First-principles data

AlGa4InN6 [Cm] (+2% (010) biaxial strain) was studied in DFT (PBEsol), where its V/N equals 12.2 Å³ per atom.